Task: estimate the LC-ωPBE-D3(BJ)/SMD//B3LYP-D4 with no outer waters result for the aqueous conversion of [Cu(C10H12N2O8)]²⁻ (distorted octahedral, doublet, ligand bound by 2 amine N and 4 carboxyl O) to [Cu(C10H12N2O8)(H2O)]²⁻ (square pyramidal, doublet, ligand bound by 2 amine N and 2 carboxyl O) (balanced by liquid water; ligand, in any protonation state: ethylenediaminetetraacetate) (remark: not checked against measurements).
Answer: standard Gibbs energy change at 25 °C 25.2 kJ/mol

Q: What does RPBE give for CaPb3 in Pm-3m, No. 221 (remark: the lattice has imaginary phonons at 295 K in one or more functionals)?
A: The lattice constant a is 5.033 Å.
Measurements on it find a = 4.89 Å (L1_2).

Q: What does HSE give for copper in an interstitial position (Cu_{i}) in MgAl2O4 spinel (remark: a lower state may be missing; this method missed its lab check on levels)?
A: The zero phonon line (electron capture at charge +2) is 4.81 eV, the relaxation energy (electron capture at charge +2) is 1.51 eV, the mean phonon energy (electron capture at charge +2) is 76 meV, the lower bound on the Huang Rhys factor (electron capture at charge +2) is 19.8, the classical barrier to nonradiative capture (electron capture at charge +2) is 1.82 eV and the emission peak if radiative (electron capture at charge +2) is 3.31 eV.

Task: estimate the DD-r²SCAN + one-dimensional multiphonon theory with HSE06 coupling result for a phosphorus dopant on an oxygen site (PO) in InGaZnO4 in P2/m, No. 10 (with its cations ordered, on the O site with 3 In + 1 Zn neighbours at a mean 2.12 Å, net spin 0 μB at charge +7 and 1 μB at charge +6, in a metastable form at charge +6) (remark: it has rearranged away from the named sites; one charge is never the lowest (negative U); an unsure charge correction; from an extrapolated curve; near or past the s-wave limit, so it only shows fast capture; such values missed their lab check badly, and real capture can be far faster).
Answer: direct multiphonon capture cross-section at 300 K (electron capture at charge +7) 7.6e-13 cm²

Q: What does r²SCAN-D4//ωB97X-D3(BJ) give for the gas-phase dissociation 2-C4F8 → CF3CFCFCF2 + F (parent molecule: (E)-octafluoro-2-butene) (remark: not checked against measurements)?
A: The bond dissociation energy at 0 K is 4.63 eV.

Task: estimate the r²SCAN+rVV10 result for wurtzite GaN with Zn on 16.7% of the cation sites and Ge on 16.7% of the cation sites (stress-free, one quasi-random Ga32Zn8Ge8N48 cell).
Answer: mean Born effective charge of Ga (perpendicular to c) 2.67 e, mean Born effective charge of Ga (along c) 2.80 e, mean Born effective charge of Zn (perpendicular to c) 1.91 e, mean Born effective charge of Zn (along c) 2.03 e, mean Born effective charge of Ge (perpendicular to c) 3.12 e and mean Born effective charge of Ge (along c) 3.25 e

Task: estimate the LAK result for Ca2Hg in Pnma, No. 62 (r2SCAN structure, axes b < a < c).
Answer: product ρλ of resistivity and mean free path (constant mean free path, along a) 30.3 ×10⁻¹⁶ Ω m², product ρλ of resistivity and mean free path (constant mean free path, along b) 14.3 ×10⁻¹⁶ Ω m², product ρλ of resistivity and mean free path (constant mean free path, along c) 29.9 ×10⁻¹⁶ Ω m² and product ρλ of resistivity and mean free path (constant mean free path, from the conductivity's mean over directions) 22.0 ×10⁻¹⁶ Ω m²

Q: What does PBE0-D3(BJ) on r²SCAN+rVV10 geometries give for the reaction Si-O + H2O → Si-OH + H-O of one molecule with one Si-O bond in amorphous SiO2 network averaging 1/6 OH group per Si atom (model stoichiometry Si36O75H6) (at one 1.62 Å bond picked as typical, with the attacked Si bonded to 4 O, and the leaving O to 2 Si at an angle of 131° to the bond) (remark: the glass is a bond-switching model)?
A: The computed gap of the cell at Γ (before the molecule comes) is 8.18 eV, the computed gap of the cell at Γ (with the molecule beside it, before it reacts) is 7.32 eV, the computed gap of the cell at Γ (at the transition state) is 7.97 eV and the computed gap of the cell at Γ (in the product) is 8.03 eV.

Task: estimate the GGA-PBEsol result for rhenium on a lattice site (ReAu) in Au.
Answer: local moment on the solute 0.9 μB and change in the total moment from the defect 1.4 μB

Task: estimate the ωB97X-D3(BJ) result for gaseous CuI2⁻ (singlet, anion of: copper diiodide).
Answer: Hirshfeld charge on the Cu atom 0.08 e and Hirshfeld charge on each I atom -0.54 e

Task: estimate the HSE06-D3(BJ)//r²SCAN+rVV10 result for the etch step (*O)2Si(OH)2 + H3PO4(g) → (*O)Si(OH)2(OPO(OH)2) + *OH (H3PO4 breaking the Si-O back bond; once the site has reacted with 1 H2O) on amorphous SiO2 with 4.1 OH per nm² (at the Si that starts bonded to O at 1.61, O at 1.63, O at 1.63 and O at 1.63 Å, whose 1.63 Å bond breaks, 1.45 nm² cell) (remark: not checked against measurements; one patch of a glass that a learned potential made; one site of one small amorphous model; the surface is metastable, as it has a lower form).
Answer: adsorption energy before reaction (negative if bound) -1.48 eV, reaction energy (from the separated reactants to the product) -1.00 eV and reaction energy (from the separated reactants to the product, at the best site found) -1.14 eV

Task: estimate the r²SCAN+rVV10 result for the reaction SiH4(g) → SiH3* + H* (dissociative adsorption) at the two atoms of one dimer (bare Ge and bare Ge) on clean (2×1)-reconstructed Si0.5Ge0.5(001) under −2.0% epitaxial strain, matched to Si (2.36 nm² cell) (remark: one random arrangement of the alloy).
Answer: Si-Ge distance at the transition state (a bond that the reaction forms) 2.73 Å, H-Ge distance at the transition state (a bond that the reaction forms) 1.66 Å, Si-H distance at the transition state (a bond that the reaction breaks) 1.78 Å and lower bound on the transition state's imaginary frequency 332 cm-1

Q: What does optB88-vdW//r²SCAN+rVV10 give for bis(ethylcyclopentadienyl)ruthenium adsorbed on a full inhibitor layer of bis(dimethylamino)dimethylsilane (bound by SiMe2(NMe2)2 + H* → SiC4H12N* + C2H7N; 1.4 per nm²) on Cu2O(100) with 5.6 bridging OH/nm² (model of native copper oxide) (1.43 nm² cell) (remark: not checked against measurements)?
A: The molecular adsorption energy (negative if bound) is -1.01 eV.

Task: estimate the harmonic transition-state theory on RPBE//rev-vdW-DF2 result for the reaction CH2C(C)CO* → CH2CC* + CO* on Ru(10-15).
Answer: log10 of the forward rate constant in s⁻¹ (200 °C) 13.0, log10 of the forward rate constant in s⁻¹ (300 °C) 13.1, log10 of the forward rate constant in s⁻¹ (400 °C) 13.1 and log10 of the backward rate constant in s⁻¹ (300 °C, per site at unit coverages) 2.0

Task: estimate the r²SCAN ΔSCF on HSE06 geometries result for an N atom (bonded to 3 Si at 1.72 to 1.77 Å; 3.2 Å into the amorphous Si2N2O from the interface) in a stack of Si2N2O/Si(001) (remark: atoms' shifts narrowly missed their lab check; one small model of the interface).
Answer: core-level N 1s binding-energy shift (relative to the mean line inside the amorphous Si2N2O) -0.03 eV

Q: What does RPBE ΔSCF on r²SCAN+rVV10 geometries give for a C atom (in C6H19N3Si; bonded to 3 H and N; one of 6 alike) of reacted SiH(NMe2)3 (rearranged) on Ir(111)-(2×2) with 0.25 ML of O in fcc sites (coverage 0.98 per nm²) (remark: not checked against measurements; other products may be lower)?
A: The core-level C 1s binding-energy shift (relative to C bonded to 3 H and N in gaseous SiH(NMe2)3, after adding the adsorbate-free surface's work function) is 0.05 eV.